rev-vdW-DF2//r2SCAN+rVV10 predicts that the etch reaction MgCl2(s) + SMe2(g) → MgCl2(SMe2)(g) of bulk MgCl2 (R-3m) (remark: only r2SCAN+rVV10 has a lab check's verdict) has an overall reaction energy per atom removed of 1.49 eV.
rev-vdW-DF2//r2SCAN+rVV10 predicts that the reaction Co* + 2 Cl* + HI(g) → CoClI(g) + HCl(g) at the added Co atom (originally bonded to 4 Cl) on CoCl2(10-14) with one added CoCl2 unit (simulation cell with a 1.49 nm² cross-section parallel to the surface) (remark: r2SCAN+rVV10 missed its lab check on which materials etch; its electronic state is in doubt) has an overall reaction energy per atom removed of 1.07 eV.
RPBE//r2SCAN+rVV10 gives the etch reaction ScF3(s) + THF(g) → ScF3(THF)(g) of bulk crystalline ScF3 (Pm-3m) (remark: only r2SCAN+rVV10 has a lab check's verdict) an overall reaction energy per atom removed of 1.38 eV.
HSE06-D3(BJ)//r2SCAN+rVV10 gives the reaction Cr* + 3 F* + Hhfac(g) → Cr vacancy + CrF2(hfac)(g) + HF(g) at a top Cr atom (originally bonded to 5 F) on fivefold-coordinated site on CrF3(01-12) (simulation cell with a 1.27 nm² cross-section parallel to the surface) (remark: r2SCAN+rVV10 missed its lab check on which materials etch; includes a rearrangement of the surface) an overall reaction energy per atom removed of 5.35 eV.
rev-vdW-DF2//r2SCAN+rVV10 gives the reaction Mg* + 2 F* + 2 THF(g) → Mg vacancy + MgF2(THF)2(g) at a top Mg atom (originally bonded to 5 F) on (110) facet of MgF2 (simulation cell with a 1.58 nm² cross-section parallel to the surface) (remark: not checked against measurements) an overall reaction energy per atom removed of 3.23 eV.
r2SCAN+rVV10 predicts that the reaction La* + 3 F* + 3 Hacnac(g) → La vacancy + La(acnac)3(g) + 3 HF(g) (acnac = 4-iminopent-2-en-2-olate) at a top La atom (originally bonded to 9 F) on (0001) facet of LaF3 (simulation cell with a 1.33 nm² cross-section parallel to the surface) (remark: this method missed its lab check on which materials etch) has an overall reaction energy per atom removed of 6.81 eV.
HSE06-D3(BJ)//r2SCAN+rVV10 gives the reaction Zr* + 4 F* + 3 H2(g) → Zr vacancy + ZrH3F(g) + 3 HF(g) at a top Zr atom (originally bonded to 6 F) on amorphous-phase ZrF4 (simulation cell with a 1.39 nm² cross-section parallel to the surface) (remark: r2SCAN+rVV10 missed its lab check on which materials etch; one site of one small amorphous model) an overall reaction energy per atom removed of 9.28 eV.
RPBE//r2SCAN+rVV10 gives the reaction Sn* + 4 F* + 2 CF3COOH(g) → Sn vacancy + SnF2(CF3COO)2(g) + 2 HF(g) at a top Sn atom (originally bonded to 6 F) on SnF4(001) (1.65 nm² cell) (remark: r2SCAN+rVV10 missed its lab check on which materials etch) an overall reaction energy per atom removed of 1.58 eV.
ωB97M-V//r2SCAN+rVV10 gives the reaction Zn* + 2 F* + HBr(g) → ZnFBr(g) + HF(g) at the added Zn atom (originally bonded to 5 F) on ZnF2(110) with one added ZnF2 unit (simulation cell with a 1.65 nm² cross-section parallel to the surface) (remark: r2SCAN+rVV10 missed its lab check on which materials etch) an overall reaction energy per atom removed of 1.54 eV.
HSE06-D3(BJ)//r2SCAN+rVV10 predicts that the reaction Cu* + 2 Cl* + 2 SMe2(g) → Cu vacancy + CuCl2(SMe2)2(g) at a top Cu atom (originally bonded to 4 Cl) on (001) facet of CuCl2 (simulation cell with a 1.67 nm² cross-section parallel to the surface) (remark: not checked against measurements; a lower magnetic state may exist; its electronic state is in doubt) has an overall reaction energy per atom removed of 1.58 eV.
r2SCAN+rVV10 gives the etch reaction ZnCl2(s) + 2 PEt3(g) → ZnCl2(PEt3)2(g) of bulk crystalline ZnCl2 (Pna21) an overall reaction energy per atom removed of -0.87 eV.
ωB97M-V//r2SCAN+rVV10 predicts that the reaction Ag* + Cl* + HI(g) → Ag vacancy + AgI(g) + HCl(g) at a top Ag atom (originally bonded to 4 Cl) on (100) facet of AgCl (simulation cell with a 1.81 nm² cross-section parallel to the surface) (remark: r2SCAN+rVV10 missed its lab check on which materials etch; the whole slab distorted, so it may not be the real surface) has an overall reaction energy per atom removed of 2.54 eV.
r2SCAN+rVV10 gives the reaction Li* + F* + N2H4(g) → Li vacancy + LiF(N2H4)(g) at a top Li atom (originally bonded to 5 F) on (100) facet of LiF (simulation cell with a 1.18 nm² cross-section parallel to the surface) (remark: not checked against measurements) an overall reaction energy per atom removed of 3.13 eV.
rev-vdW-DF2//r2SCAN+rVV10 gives the etch reaction 1/2 Sc2O3(s) + 3 CH3COOH(g) → Sc(CH3COO)3(g) + 1.5 H2O(g) of bulk crystalline Sc2O3 (Ia-3) (remark: only r2SCAN+rVV10 has a lab check's verdict) an overall reaction energy per atom removed of 0.51 eV.
ωB97M-V//r2SCAN+rVV10 gives the reaction Mn* + 2 Cl* + 2 H(Me2amd)(g) → Mn vacancy + Mn(Me2amd)2(g) + 2 HCl(g) (Me2amd = N,N'-dimethylacetamidinate) at a top Mn atom (originally bonded to 5 Cl) on (10-14) facet of MnCl2 (simulation cell with a 1.58 nm² cross-section parallel to the surface) (remark: r2SCAN+rVV10 missed its lab check on which materials etch) an overall reaction energy per atom removed of 4.13 eV.
RPBE//r2SCAN+rVV10 gives the reaction Al* + 3 HCl(g) + N2H4(g) → Al vacancy holding 3 H + AlCl3(N2H4)(g) at a top Al atom (originally bonded to 3 O) on clean α-Al2O3(0001) (simulation cell with a 1.37 nm² cross-section parallel to the surface) (remark: not checked against measurements) an overall reaction energy per atom removed of -2.59 eV.
ωB97M-V//r2SCAN+rVV10 gives the reaction Al* + 3 F* + 3 CH3COOH(g) → Al(CH3COO)3(g) + 3 HF(g) at the added Al atom (originally bonded to 5 F) on (01-12) face of α-AlF3 after addition of one AlF3 formula unit (simulation cell with a 1.92 nm² cross-section parallel to the surface) (remark: r2SCAN+rVV10 missed its lab check on which materials etch) an overall reaction energy per atom removed of 2.89 eV.
RPBE//r2SCAN+rVV10 predicts that the reaction Hf* + 4 F* + 2 H2(g) → Hf vacancy + HfH2F2(g) + 2 HF(g) at a top Hf atom (originally bonded to 6 F) on (-111) facet of HfF4 (simulation cell with a 1.78 nm² cross-section parallel to the surface) (remark: r2SCAN+rVV10 missed its lab check on which materials etch) has an overall reaction energy per atom removed of 5.33 eV.
RPBE//r2SCAN+rVV10 predicts that the reaction Hf* + 4 F* + 2 HCOOH(g) → Hf vacancy + HfF2(HCOO)2(g) + 2 HF(g) at a top Hf atom (originally bonded to 6 F) on amorphous HfOF2 (1.39 nm² cell) (remark: r2SCAN+rVV10 missed its lab check on which materials etch; one site of one small amorphous model) has an overall reaction energy per atom removed of 1.55 eV.
r2SCAN+rVV10 predicts that the reaction Pb* + 2 F* + CO(g) → Pb vacancy + PbF2(CO)(g) at a top Pb atom (originally bonded to 7 F) on β-PbF2 (111) surface (simulation cell with a 1.35 nm² cross-section parallel to the surface) (remark: not checked against measurements; the vacancy's form may be peculiar to r2SCAN+rVV10) has an overall reaction energy per atom removed of 2.60 eV.
RPBE//r2SCAN+rVV10 gives the etch reaction CuBr(s) + PMe3(g) → CuBr(PMe3)(g) of bulk CuBr (F-43m) (remark: only r2SCAN+rVV10 has a lab check's verdict) an overall reaction energy per atom removed of -0.73 eV.
ωB97M-V//r2SCAN+rVV10 gives the reaction Cu* + Cl* + CH3CN(g) → Cu vacancy + CuCl(CH3CN)(g) at a top Cu atom (originally bonded to 3 Cl) on (110) facet of CuCl (simulation cell with a 1.60 nm² cross-section parallel to the surface) (remark: not checked against measurements; the whole slab distorted, so it may not be the real surface) an overall reaction energy per atom removed of 1.07 eV.
RPBE//r2SCAN+rVV10 predicts that the reaction Pd* + 2 Cl* + 2 THF(g) → Pd vacancy + PdCl2(THF)2(g) at a top Pd atom (originally bonded to 4 Cl) on α-PdCl2(110) (1.55 nm² cell) (remark: not checked against measurements) has an overall reaction energy per atom removed of 1.09 eV.
HSE06-D3(BJ)//r2SCAN+rVV10 predicts that the reaction La* + 3 Cl* + H2(g) → La vacancy + LaHCl2(g) + HCl(g) at a top La atom (originally bonded to 8 Cl) on (10-10) facet of LaCl3 (simulation cell with a 1.96 nm² cross-section parallel to the surface) (remark: r2SCAN+rVV10 missed its lab check on which materials etch) has an overall reaction energy per atom removed of 7.48 eV.
RPBE//r2SCAN+rVV10 predicts that the reaction Zr* + 4 F* + PMe3(g) → Zr vacancy + ZrF4(PMe3)(g) at a top Zr atom (originally bonded to 6 F; already out on the surface, 6.4 Å from its lattice site) on fluorinated monoclinic ZrO2(-111), with 18.0 F per nm² (in a rebuilt form of the surface, 1.33 nm² cell) (remark: not checked against measurements; the surface has many rebuilt forms, and lower ones may exist; the surface is metastable, as it has a lower form) has an overall reaction energy per atom removed of 0.39 eV.
RPBE//r2SCAN+rVV10 predicts that the etch reaction CaO(s) + 2 HCl(g) + CO(g) → CaCl2(CO)(g) + H2O(g) of bulk crystalline CaO (Fm-3m) (remark: only r2SCAN+rVV10 has a lab check's verdict) has an overall reaction energy per atom removed of -0.20 eV.
ωB97M-V//r2SCAN+rVV10 predicts that the reaction In* + 3 F* + 2 H2O(g) → In vacancy + InF(OH)2(g) + 2 HF(g) at a top In atom (originally bonded to 6 F) on (01-12) facet of InF3 (simulation cell with a 1.17 nm² cross-section parallel to the surface) (remark: r2SCAN+rVV10 missed its lab check on which materials etch) has an overall reaction energy per atom removed of 5.39 eV.
ωB97M-V//r2SCAN+rVV10 predicts that the reaction Ga* + 3 F* + NH3(g) → Ga vacancy + GaF2(NH2)(g) + HF(g) at a top Ga atom (originally bonded to 3 F and 2 O) on β-Ga2O3(010) slab with a fluorinated surface holding 11.6 F per nm² (simulation cell with a 1.37 nm² cross-section parallel to the surface) (remark: r2SCAN+rVV10 missed its lab check on which materials etch; the surface is metastable, as it has a lower form) has an overall reaction energy per atom removed of 5.12 eV.
r2SCAN+rVV10 gives the etch reaction FeCl2(s) + Hhfac(g) → FeCl(hfac)(g) + HCl(g) of bulk FeCl2 (C2/m) an overall reaction energy per atom removed of 1.71 eV.
HSE06-D3(BJ)//r2SCAN+rVV10 predicts that the etch reaction CdF2(s) + C2H6(g) → CdF(C2H5)(g) + HF(g) of bulk crystalline CdF2 (Fm-3m) (remark: only r2SCAN+rVV10 has a lab check's verdict) has an overall reaction energy per atom removed of 3.39 eV.
ωB97M-V//r2SCAN+rVV10 predicts that the etch reaction 1/2 La2O3(s) + 3 HCl(g) + 2 pyridine(g) → LaCl3(py)2(g) + 1.5 H2O(g) (py = pyridine) of bulk La2O3 (P-3m1) (remark: only r2SCAN+rVV10 has a lab check's verdict) has an overall reaction energy per atom removed of -1.90 eV.
r2SCAN+rVV10 predicts that the reaction Ga* + 3 F* + 2 SiBr4(g) → GaFBr2(g) + 2 SiFBr3(g) at the added Ga atom (originally bonded to 6 F) on GaF3(01-12) with one added GaF3 unit (simulation cell with a 2.01 nm² cross-section parallel to the surface) (remark: this method missed its lab check on which materials etch) has an overall reaction energy per atom removed of 0.82 eV.